{"compound": "trigonal diarsenic trioxide", "space_group": "#150", "method": "r²SCAN+D4", "E_form [eV/atom]": -1.2, "measured": "As2O3 (phase not stated): formation enthalpy = -154.1 kcal/mol (298 K)"}
{"compound": "trigonal Tl₂Zr₅Se₈Br₆", "space_group": "#147", "method": "r²SCAN+rVV10", "E_form [eV/atom]": -1.5}
{"compound": "orthorhombic CuPS", "space_group": "#36", "method": "HSEsol", "E_form [eV/atom]": -0.3}
{"compound": "MnNi7H2", "space_group": "Fm-3m", "method": "DFT (r2SCAN)", "E_form [eV/atom]": 0.0}
{"compound": "monoclinic Na₂LiBiO₄", "space_group": "#13", "method": "DFT (r2SCAN)", "E_form [eV/atom]": -1.6}
{"compound": "Cs3V2Br9", "space_group": "P-3m1", "method": "r²SCAN+U+rVV10", "E_form [eV/atom]": -1.5}
{"compound": "HgPd2Se3", "space_group": "P-3m1", "method": "DFT (r2SCAN)", "E_form [eV/atom]": -0.4}
{"compound": "rhombohedral CaMg₅N₄", "space_group": "#160", "method": "DFT (r2SCAN)", "E_form [eV/atom]": -0.9}
{"compound": "tetragonal dirubidium oxide", "space_group": "#129", "method": "DFT (r2SCAN)", "E_form [eV/atom]": -1.0, "measured": "Rb2O (Fm-3m): formation enthalpy = -78.9 kcal/mol (marked doubtful in source)"}
{"compound": "tetragonal LuCo₄As₂", "space_group": "#136", "method": "DFT (r2SCAN)", "E_form [eV/atom]": -0.4}
{"compound": "triclinic Fe₂OF₄", "space_group": "#2", "method": "r²SCAN+U", "E_form [eV/atom]": -2.4}
{"compound": "LiThON", "space_group": "Pnma", "method": "DFT (r2SCAN)", "E_form [eV/atom]": -2.3}
{"compound": "orthorhombic Na₂MgSe₂", "space_group": "#72", "method": "hybrid DFT (HSE06)", "E_form [eV/atom]": -1.3}
{"compound": "rhombohedral AgCl₆", "space_group": "#148", "method": "DFT-PBE", "E_form [eV/atom]": 0.0}
{"compound": "rhombohedral Mn₂AlIrO₆", "space_group": "#146", "method": "r²SCAN+U", "E_form [eV/atom]": -2.0}
{"compound": "hexagonal LaPd₃Ga₂", "space_group": "#191", "method": "DFT (r2SCAN)", "E_form [eV/atom]": -0.8}
{"compound": "tetragonal Li₃AgS₂", "space_group": "#122", "method": "r²SCANh", "E_form [eV/atom]": -1.2}
{"compound": "BaLu2S4", "space_group": "Cmcm", "method": "r²SCAN+rVV10", "E_form [eV/atom]": -2.4}
{"compound": "rhombohedral CuFeF₆", "space_group": "#148", "method": "DFT (r2SCAN)", "E_form [eV/atom]": -2.2}
{"compound": "orthorhombic KLiCd₂Bi₂", "space_group": "#38", "method": "DFT (r2SCAN)", "E_form [eV/atom]": -0.4}
{"compound": "monoclinic Ba₂Sr₂Nb₂O₉", "space_group": "#15", "method": "r²SCANh", "E_form [eV/atom]": -3.2}
{"compound": "tetragonal Ti₂BeAl₄Si", "space_group": "#123", "method": "DFT (r2SCAN)", "E_form [eV/atom]": -0.3}
{"compound": "trigonal Ni₂TeO₆", "space_group": "#149", "method": "r²SCAN+U", "E_form [eV/atom]": -1.0}
{"compound": "hexagonal FeMo₂O₇", "space_group": "#176", "method": "r²SCAN+U", "E_form [eV/atom]": -1.8}
{"compound": "trigonal K₂LiAlH₆", "space_group": "#164", "method": "DFT (r2SCAN)", "E_form [eV/atom]": -0.4}
{"compound": "monoclinic monosilane", "space_group": "#14", "method": "r²SCAN+D3", "E_form [eV/atom]": 0.0}
{"compound": "tetragonal ZnOs₂O₆", "space_group": "#136", "system": "no spin", "method": "DFT (r2SCAN)", "E_form [eV/atom]": -1.2}
{"compound": "orthorhombic Na₃MoO₃N", "space_group": "#31", "method": "DFT-PBE", "E_form [eV/atom]": -1.6}
{"compound": "monoclinic Na₇Fe₃O₁₀", "space_group": "#12", "method": "r²SCAN+U", "E_form [eV/atom]": -1.6}
{"compound": "tetragonal Hf(AsO₄)Cl", "space_group": "#129", "method": "DFT (r2SCAN)", "E_form [eV/atom]": -2.3}
{"compound": "tetragonal K₂PtI₅", "space_group": "#83", "method": "r²SCAN+rVV10", "E_form [eV/atom]": -0.9}
{"compound": "orthorhombic elemental tin", "space_group": "#64", "method": "DFT (r2SCAN)", "E_form [eV/atom]": 0.1, "measured": "Sn (grey, Fd-3m): formation enthalpy = -2.1 kJ/mol (relative to white Sn)"}